Calculated properties

Crystal; Space group; Case; Theory; Remark; Result
SnSTe; I212121, orthorhombic; -; r2SCANh; -; theoretical smallest direct gap 1.861 eV
CuZr; R-3m, rhombohedral; -; DFT (LDA); doubtful: it includes the strain energy of another functional's geometry; energy of formation 0.2 eV/atom
Na2NiPbO4; P2/m, monoclinic; -; CHGNet 0.3.0 (machine-learned potential); without LO-TO splitting; top optical phonon 463 cm-1
HfNi4S4; I-42m, tetragonal; -; DFT (LDA); -; density of states within about 0.2 eV of the Fermi level 0.773 states/eV per atom
Ir3AgCu2Al2; Pmmm; -; MACE-MPA-0 (machine-learned potential); -; "shear modulus (Hill average) 73.69 GPa; Young's modulus (Hill average) 197.3 GPa; Poisson's ratio (Hill average) 0.339; longitudinal speed of sound in a polycrystal 4.815 km/s; transverse speed of sound in a polycrystal 2.379 km/s; elastic Debye temperature 331.5 K"
Ga3Al3Sb2PAs3; Cm; +3% uniaxial strain along [100]; hybrid DFT (HSE06); -; "longest distance from P to its first shell of neighbours 2.434 Å; mean transverse strain -0.692 %"
Nb2MoO8; Cmm2, orthorhombic; pressurized to 5 GPa; PET-OMat-S (machine-learned potential); -; volume 14 Å³/atom
C16H10ZnN4O2; P-1; +1.2% uniaxial strain along [100]; RS-DDH; -; theoretical band gap 4.6 eV
InAl3As2P2; P3m1, trigonal; -0.5% uniaxial strain parallel to [11-20]; hybrid DFT (HSE06); -; theoretical band gap 2.2 eV
AgCu2Bi4; R-3m, rhombohedral; pressurized to 3 GPa; DFT (r2SCAN); -; density of states within about 0.2 eV of the Fermi level 0.426 states/eV per atom
Pb3SnS4; C2/c, monoclinic; -1% uniaxial strain parallel to [001]; N12; -; volume 26 Å³/atom
Sb2STe2; Cm, monoclinic; pressurized to 4.5 GPa; DFT (r2SCAN); -; theoretical band gap 0.2 eV
Ca5Au4Mg; P4/mmm, tetragonal; -1.2% uniaxial strain parallel to [001]; hybrid DFT (HSE06); -; theoretical band gap 0.0 eV
BaCaScTiO6; F-43m, cubic; -; SevenNet-l3i5 (machine-learned potential); -; lowest optical phonon at the zone centre (negative if imaginary) -150.4 cm⁻¹
antiperovskite Y3SnC; -; -; hybrid DFT (HSE06); -; volume 23 Å³/atom
ZrPdAuIn; F-43m, cubic; -; SCAN; -; "density of states within about 0.2 eV of the Fermi level 0.413 states/eV per atom; mean Fermi velocity 6.376 10⁵ m/s"
Ba5Si; P4/mmm, tetragonal; -; PET-OMat-S (machine-learned potential); -; energy of formation -0.1 eV/atom
sodium hydrogen selenide (NaHSe); Ama2, orthorhombic; -; RPA@r2SCAN; doubtful: it includes the strain energy of another functional's geometry; energy relative to the P4/nmm structure -12.79 meV/atom
WMn2B4; Immm; +1.5% biaxial strain in the (010) plane; PBEsol+DMFT; -; "largest lasting moment of a d shell in the paramagnet 1.361 μB; largest instantaneous moment of a d shell 2.265 μB"
Ta2Fe3Al; P4/mmm; -; DFT (LDA); doubtful: it includes the strain energy of another functional's geometry; energy of formation -0.4 eV/atom
C4H6; C2/m, monoclinic; biaxially strained by -1.5% in the (001) plane; HISS; -; theoretical smallest direct gap 6.801 eV
CaBi2S4; R-3m, rhombohedral; -; r2SCAN+D3(BJ); -; "elastic constant C13 20.97 GPa; elastic constant C33 43.27 GPa; elastic constant C44 19.67 GPa; Poisson's ratio (Hill average) 0.246"
La2GaAl2Pb; P-6m2; -; optB88-vdW; doubtful: it includes the strain energy of another functional's geometry; energy of formation -0.5 eV/atom
IrCoNi4Al6; I4mm, tetragonal; -; PET-OMat-S (machine-learned potential); -; bulk modulus 169 GPa